Calculated properties

Q: What does r2SCAN+rVV10 + harmonic transition-state theory on rescaled rev-vdW-DF2 geometries and vibrations give for outward migration of atomic boron at the aluminum-terminated (100) surface of NiAl (absorbed B (up to 2.15 Å deep) to adsorbed, each in its lowest-energy site, 1.5 atoms/nm²) (remark: not checked against measurements; a host atom moved far off its site; metastable, as a structure with a displaced host atom lies lower; the saddle leads to a state with a displaced host atom)?
A: The rate constant at 200 °C expressed as log₁₀(k/s⁻¹) is 8.7, the rate constant at 300 °C expressed as log₁₀(k/s⁻¹) is 9.5 and the rate constant at 400 °C expressed as log₁₀(k/s⁻¹) is 10.0.

Task: estimate the BEEF-vdW + harmonic transition-state theory on rescaled rev-vdW-DF2 geometries and vibrations result for S outdiffusion at Ru(10-15) (stepped surface) (absorbed S (up to 2.15 Å deep) to adsorbed, each in its lowest-energy site, 1.0 atoms/nm²) (remark: not checked against measurements; a host atom moved far off its site; metastable, as a structure with a displaced host atom lies lower; the saddle leads to a state with a displaced host atom).
Answer: rate constant at 200 °C expressed as log₁₀(k/s⁻¹) 6.2, rate constant at 300 °C expressed as log₁₀(k/s⁻¹) 7.4 and rate constant at 400 °C expressed as log₁₀(k/s⁻¹) 8.2

Task: estimate the r2SCAN+rVV10 + harmonic transition-state theory on rescaled rev-vdW-DF2 geometries and vibrations result for outward F diffusion at NiSi(010) (Ni/Si termination) (axes b < a < c, the most weakly bound atom of an adsorbed layer of 5.2 F atoms/nm² (3 per cell), with the others left on the surface, from its most stable site 2.15 to 4.3 Å deep to that up to 2.15 Å deep) (remark: not checked against measurements; a whole plane shifted sideways, so it may depend on the slab's size).
Answer: rate constant at 200 °C expressed as log₁₀(k/s⁻¹) 3.8, rate constant at 300 °C expressed as log₁₀(k/s⁻¹) 5.4 and rate constant at 400 °C expressed as log₁₀(k/s⁻¹) 6.5

Q: What does BEEF-vdW + harmonic transition-state theory on rescaled rev-vdW-DF2 geometries and vibrations give for migration of the H atom deeper into ZrSi2 at its Si-terminated (021) surface (axes c < a < b, the most weakly bound atom of an adsorbed layer of 9.8 H atoms/nm² (6 per cell), with the others left on the surface, from its most stable site on the surface to that up to 2.58 Å deep, no tunneling) (remark: not checked against measurements)?
A: The rate constant at 200 °C expressed as log₁₀(k/s⁻¹) is 0.0, the rate constant at 300 °C expressed as log₁₀(k/s⁻¹) is 2.3 and the rate constant at 400 °C expressed as log₁₀(k/s⁻¹) is 3.9.

Q: What does r2SCAN+rVV10 + harmonic transition-state theory on rescaled rev-vdW-DF2 geometries and vibrations give for outward diffusion of N at the ferromagnetic Ni(111) surface (2.1 N atoms/nm², from its most stable site 2.15 to 4.3 Å deep to that up to 2.15 Å deep) (remark: the same calculation in rev-vdW-DF2 missed its lab check)?
A: The rate constant at 200 °C expressed as log₁₀(k/s⁻¹) is -5.6, the rate constant at 300 °C expressed as log₁₀(k/s⁻¹) is -2.3 and the rate constant at 400 °C expressed as log₁₀(k/s⁻¹) is -0.1.

Task: estimate the rev-vdW-DF2 + harmonic transition-state theory result for outward migration of atomic nitrogen at the aluminum-terminated (110) surface of Al3Ta (least strongly bound atom of the N adlayer (4.3 nm⁻², 3 per cell), from its lowest-energy site within 2.15 Å below the surface to its lowest-energy adsorption site, other adatoms remaining on the surface) (remark: not checked against measurements).
Answer: rate constant at 200 °C expressed as log₁₀(k/s⁻¹) 2.2, rate constant at 300 °C expressed as log₁₀(k/s⁻¹) 4.1 and rate constant at 400 °C expressed as log₁₀(k/s⁻¹) 5.4

Q: What does transition-state theory on r2SCAN+rVV10 give for the reaction Si-O + H2 → Si-H + H-O of one molecule with one Si-O bond in Hf2Si2O5N2 in non-crystalline form (at one 1.59 Å bond picked as typical, with the attacked Si bonded to 2 O and 2 N, and the leaving O to 1 Si and 1 Hf at an angle of 171° to the bond) (remark: not checked against measurements; a learned potential made the glass; other bonds change too; the search is unsure in glasses with a metal; the attacked bond doesn't fully break; no tunnelling or back reaction)?
A: The intrinsic rate constant at 400 °C with the molecule in place at the bond (log10 of the value in s⁻¹) is -8.7, the lg r at 400 °C (reaction frequency r per bond in s⁻¹, gas uptake equilibrated at 1 bar) is -11.8, the intrinsic rate constant at 900 °C with the molecule in place at the bond (log10 of the value in s⁻¹) is -0.3 and the lg r at 900 °C (reaction frequency r per bond in s⁻¹, gas uptake equilibrated at 1 bar) is -3.9.

Task: estimate the RPBE + harmonic transition-state theory on rescaled rev-vdW-DF2 geometries and vibrations result for inward diffusion of S at the Rh(100) surface (1.7 S atoms/nm², from its most stable site on the surface to that 2.15 to 4.3 Å deep) (remark: not checked against measurements; the saddle leads to a state with a displaced host atom).
Answer: rate constant at 200 °C expressed as log₁₀(k/s⁻¹) -35.8, rate constant at 300 °C expressed as log₁₀(k/s⁻¹) -27.3 and rate constant at 400 °C expressed as log₁₀(k/s⁻¹) -21.4

Q: What does BEEF-vdW + harmonic transition-state theory on rescaled rev-vdW-DF2 geometries and vibrations give for Cl penetration into hexagonal MoSi2 through its Si-terminated (10-11) surface (Cl at 1.4 at./nm², from its strongest binding site on the surface to its strongest within 2.15 Å below it) (remark: not checked against measurements; a lower route may have been missed; the saddle leads to a state with a displaced host atom)?
A: The rate constant at 200 °C expressed as log₁₀(k/s⁻¹) is -74.0, the rate constant at 300 °C expressed as log₁₀(k/s⁻¹) is -59.0 and the rate constant at 400 °C expressed as log₁₀(k/s⁻¹) is -48.4.

Task: estimate the transition-state theory on r2SCAN+rVV10 result for the reaction Si-O + H2O → Si-OH + H-O of one molecule with one Si-O bond in TiSi2O6 in non-crystalline form (attack on Si bonded to 4 O, cleaving one typical 1.61 Å bond to O that bridges 2 Si at 155°) (remark: not checked against measurements; a learned potential made the glass; other bonds change too; may be several orders of magnitude too high; the search is unsure in glasses with a metal; includes the molecule's move from another atom, where it may react more easily; no tunnelling or back reaction).
Answer: intrinsic rate constant at 25 °C with the molecule in place at the bond (log10 of the value in s⁻¹) -15.9

Q: What does transition-state theory on r2SCAN+rVV10 give for the reaction Si-CH3 + H2S → Si-SH + CH4 of one molecule with one Si-CH3 bond in porous organosilicate glass (SiCOH) with two methyl groups to three Si (modelled as Si27C18O45H54) (at one 1.84 Å bond picked for a low transition state, with the attacked Si bonded to 3 O and 1 C, and the leaving C to 3 H and 1 Si at angles of 111°, 111° and 112° to the bond) (remark: not checked against measurements; the glass is a bond-switching model; may be several orders of magnitude too high; no tunnelling or back reaction)?
A: The intrinsic rate constant at 25 °C with the molecule in place at the bond (log10 of the value in s⁻¹) is -28.5 and the lg r at 25 °C (reaction frequency r per bond in s⁻¹, gas uptake equilibrated at 1 bar) is -30.2.